{"compound": "CaNi4Ga2", "space_group": "P42/mnm", "system": "compare: mixture", "method": "DFT (LDA)", "calculated band gap in LDA [eV]": 0.00}
{"compound": "Pt5Si2", "space_group": "#140", "system": "compare: mixture", "method": "DFT (LDA)", "calculated band gap in LDA [eV]": 0.00}